crystal & symmetry & theory & remark & B/G & speed of longitudinal sound waves [km s⁻¹] & transverse acoustic velocity [km s⁻¹] & average sound speed v$_{avg}$ [km s⁻¹] & Debye temp. [K] & κ$_{min}$ [W/m·K] & experiment \\
\hline
LaCuGeF & P4/nmm & r2SCAN meta-GGA & metallic, and in good metals electrons carry most of the heat & 1.98 & 4.86 & 2.67 & 2.97 & 340 & 0.84 & - \\
La$_2$Rh$_6$P & Fm$\bar{3}$m & r2SCAN meta-GGA & metallic, and in good metals electrons carry most of the heat & 4.20 & 4.58 & 1.95 & 2.20 & 254 & 0.71 & - \\
C13H12ClNO2 & P-1 & r2SCAN+rVV10 & - & 2.03 & 3.53 & 1.92 & 2.15 & 302 & 0.92 & - \\
Sr$_2$MgHfS$_5$ & Cmc2$_1$ & r2SCAN meta-GGA & - & 1.59 & 4.23 & 2.48 & 2.75 & 285 & 0.62 & - \\
CuGa$_2$AsSe$_2$ & Cmc2$_1$ & r2SCAN meta-GGA & - & 1.99 & 4.45 & 2.44 & 2.73 & 287 & 0.65 & - \\
Nb$_5$Mn$_4$P$_4$ & I4/m & r2SCAN meta-GGA & metallic, and in good metals electrons carry most of the heat & 1.63 & 6.72 & 3.90 & 4.33 & 538 & 1.4 & - \\
anticotunnite Rb$_2$S & - & r2SCAN+rVV10 & - & 2.39 & 2.98 & 1.55 & 1.73 & 159 & 0.32 & - \\
Ba$_4$SnP$_4$ & P4$_2$/nmc & r2SCAN+rVV10 & - & 2.15 & 3.97 & 2.13 & 2.37 & 221 & 0.45 & - \\
KNaLaNbO$_5$ & P4/nmm & r2SCAN meta-GGA & - & 2.08 & 5.39 & 2.92 & 3.25 & 389 & 1.0 & - \\
C$_5$H$_{11}$MnNO$_6$ & Cc & r2SCAN+U+rVV10 & - & 2.89 & 4.66 & 2.27 & 2.55 & 362 & 1.2 & - \\
Na$_2$SnSe$_3$ & P2$_1$/c & r2SCAN+rVV10 & - & 2.01 & 2.72 & 1.49 & 1.66 & 164 & 0.35 & - \\
Ba$_2$MnNbO$_6$ & I4/mmm & r2SCAN+U & - & 1.65 & 6.40 & 3.70 & 4.11 & 515 & 1.4 & - \\
Ti$_3$Pd$_3$GeSi$_2$ & P$\bar{6}$2m & r2SCAN meta-GGA & metallic, and in good metals electrons carry most of the heat & 2.23 & 6.13 & 3.25 & 3.63 & 437 & 1.2 & - \\
BaSnAs & P4/nmm & r2SCAN+rVV10 & metallic, and in good metals electrons carry most of the heat & 3.24 & 3.09 & 1.44 & 1.63 & 150 & 0.32 & - \\
GdAsTe & Pnma & r2SCAN+rVV10 & - & 1.48 & 4.13 & 2.46 & 2.72 & 275 & 0.58 & - \\
MoO$_3$ & P6/mmm & r2SCAN meta-GGA & - & 1.58 & 9.00 & 5.27 & 5.84 & 707 & 1.8 & MoO3 (Pnma): Debye temperature = 340 K (calorimetric, specific heat) \\